(100)-oriented AgO4I surface (I-42m), film 13.0 angstroms in thickness by PBEsol → electron affinity (EA) 6.61 eV
Sn4AsS2Cl (Pm) by LDA → formation energy -0.47 eV atom⁻¹
(11-20)-oriented MnHgSeTe surface (P3m1), film 4.4 angstroms in thickness by LDA (remark: not the ground state) → highest spin magnetic moment among all atomic sites 4.734 μB
(110)-oriented MgO surface (Fm-3m), film 9.0 angstroms in thickness by PBE → theoretical E_gap 2.03 eV [observed: bulk MgO (rock salt, Fm-3m): band gap 7.7 eV]
(10-10)-oriented wurtzite AlN surface (P63mc), film 5.4 angstroms in thickness by PET-OMAD-S (machine-learned potential) → γ_surf 2.12 J/m^2
LaSn4 (Cmcm) by r2SCAN (remark: doubtful: it includes the strain energy of another functional's geometry) → formation energy -0.42 eV atom⁻¹
BaSrZrTiO6 (F-43m) by PBEsol → CBM effective mass 0.58 m0
(110)-oriented LiI surface (Fm-3m), film 4.3 angstroms in thickness by HSE06@PBE → theoretical smallest valence-to-conduction band gap at the same k-point 4.791 eV [observed: bulk LiI (Fm-3m): band gap 6.0 eV]